[r2SCAN+rVV10] amorphous phase of SiO2, one NH3 molecule, at one supercell's bottleneck, ringed by 9 Si and 9 O atoms and centred 1.99 Å from the nearest atom of the empty host, with a closest H–O contact of 2.14 Å (remark: a learned potential made the glass; a lower path may be missing): length of the diffusive jump over the energy barrier = 2.0 Å, maximum net displacement of a glass atom in the jump over the barrier = 0.9 Å, diffusion barrier of that individual hop from its less stable site, with coarser settings = 0.20 eV, single-jump E_a from the more stable side (coarser settings) = 0.56 eV
[r2SCAN+rVV10] low-k organosilicate glass (SiCOH) with a 2:3 CH3:Si ratio (Si27C18O45H54 supercell), one Kr atom, at the limiting aperture of a single model cell, centered 1.78 Å from the closest atom of the undeformed glass, with a nearest contact of 2.72 Å from diffusant Kr to network H (remark: the glass is a bond-switching model; one of the path's saddles is unconfirmed, so the barrier may be too low): length of the diffusive jump over the energy barrier = 6.8 Å, maximum net displacement of a glass atom in the jump over the barrier = 2.0 Å, diffusion barrier of that individual hop from its less stable site, with coarser settings = 0.29 eV, single-jump E_a from the more stable side (coarser settings) = 0.50 eV